Calculations on ordered Ba0.5Ca0.5I2 (P2/m) with r²SCAN+rVV10 yield a mdh* of 1.1 mₑ, an effective density of states in the valence band at 300 K of 3.1e+19 cm⁻³ and a VB1–VB2 splitting of 0.28 eV.